Calculated properties

- Be$_{14}$Cu$_6$Sc$_6$Zn$_3$ (10$\bar{1}$1) [R$\bar{3}$m]: r²SCAN specific surface energy 2.0 J/m2
- Ca$_3$Mg$_{21}$Mn$_4$O$_{32}$ (001) [Cmmm]: r²SCAN specific surface energy 0.9 J/m2
- GdGa18B5N24 [P1], (132) surface: r²SCAN (remark: may be polar) specific surface energy 1.6 J/m2
- Bi2Sn2O7 [Cc], (11-2) surface: r²SCAN (remark: perhaps lowered by a distortion) specific surface energy 1.2 J/m2
- P$_4$Ta$_3$V (112) [Pmm2]: r²SCAN specific surface energy 2.3 J/m2
- Cu$_4$FeNi$_{15}$ (001) [P2$_1$/m]: r²SCAN specific surface energy 1.9 J/m2
- Au$_3$BaGa$_4$ (001) [P4/mmm]: r²SCAN specific surface energy 0.8 J/m2
- LaIrO3 [Pnma], (001) surface: r²SCAN specific surface energy 1.6 J/m2
- F$_4$GeH$_{12}$S$_{12}$Zn$_7$ (111) [C2]: r²SCAN (remark: may be polar) specific surface energy 0.2 J/m2
- ordered Na$_{0.5}$Li$_{1.5}$O (111) [Ia$\bar{3}$]: r²SCAN specific surface energy 0.6 J/m2
- tetragonal MgO$_6$Sr$_2$Te (101): r²SCAN (remark: may be polar) specific surface energy 2.1 J/m2
- Sc8WN10 [C2/m], (10-1) surface: r²SCAN specific surface energy 1.4 J/m2
- Ti12N13 [P-3m1], (0001) surface: r2SCAN+rVV10 specific surface energy 0.4 J/m2
- Sr2ZnO3 [Immm], (112) surface: r²SCAN specific surface energy 1.0 J/m2
- delta-Al$_3$Pd$_2$ (11$\bar{2}$0) [P$\bar{3}$m1]: r²SCAN specific surface energy 1.5 J/m2
- Al$_2$Co$_3$Ga$_4$Ir$_2$ (01$\bar{1}$3) [P$\bar{3}$m1], no spin: PBEsol specific surface energy 1.7 J/m2
- B$_7$Sc$_2$W$_5$ (131) [Cmcm]: r²SCAN specific surface energy 3.0 J/m2
- NO$_5$Ta (110) [Immm]: r²SCAN (remark: perhaps lowered by a distortion) specific surface energy 0.0 J/m2
- eta-Cr$_3$OTi$_3$ (111), no spin: r²SCAN specific surface energy 2.4 J/m2
- HfZrRu2 [Fm-3m], (110) surface: r²SCAN specific surface energy 2.4 J/m2
- B$_2$C$_4$Sc$_2$Ti$_3$ (10$\bar{1}$7) [P6$_3$/mmc]: r²SCAN specific surface energy 2.8 J/m2
- Ge$_3$N$_{16}$Si$_8$Ti (10$\bar{1}$) [Pm]: r²SCAN specific surface energy 1.9 J/m2
- FeIr$_2$Li (311) [Fm$\bar{3}$m]: r²SCAN specific surface energy 2.4 J/m2
- ordered Na$_{0.5}$Li$_{0.5}$ScTe$_2$ (01$\bar{1}$8) [R$\bar{3}$m]: r2SCAN+rVV10 specific surface energy 0.4 J/m2
- NSbTi$_2$ (010) [Cmcm]: r²SCAN specific surface energy 0.1 J/m2
- Mg$_2$O$_8$Sn$_3$ (10$\bar{1}$3) [P6$_3$mc]: r²SCAN (remark: may be polar) specific surface energy 1.2 J/m2
- CuAl2SbTe2 [I-4m2], (001) surface: r2SCAN+rVV10 specific surface energy 0.4 J/m2
- PbO [R-3], (11-20) surface: r²SCAN specific surface energy 0.2 J/m2
- HgPb3 [Pm-3m], (111) surface: r²SCAN specific surface energy 0.3 J/m2
- MgPt$_3$ (114) [I4/mmm]: r2SCAN+rVV10 specific surface energy 1.9 J/m2
- strontium acetylide-II (10$\bar{1}$): r2SCAN+rVV10 specific surface energy 0.5 J/m2
- ordered GeSe$_{0.5}$S$_{0.5}$ (10$\bar{1}$7) [R3m]: r2SCAN+rVV10 specific surface energy 0.4 J/m2